First-principles data

clean (110) surface of molybdenum, reaction pyrrole → NC4H4* + H* (by N-H scission), lateral cell area: 1.12 nm² by r²SCAN+rVV10 → N–H separation at the saddle point for the bond that breaks 1.39 Å, lower bound on the magnitude of the imaginary vibrational frequency at the transition state 1432 cm⁻¹
hydroxylated (101) surface of α-cristobalite SiO2, 4.9 OH nm⁻², all single silanols, reaction O-Sn(NMe2)3* + NH2 → O-Sn(NMe2)2(NMeCH2)* + NH3 (hydrogen abstraction by a radical; following O-H* + Sn(NMe2)4 → O-Sn(NMe2)3* + HNMe2; the grafted Sn is bonded to one O of the surface), 1.63 nm² slab cell by r²SCAN+rVV10 → TS distance between the N and H atoms that become bonded 1.62 Å, R(C-H) in the transition-state geometry, bond broken 1.17 Å, lower bound on the magnitude of the imaginary frequency at the transition state 66 cm⁻¹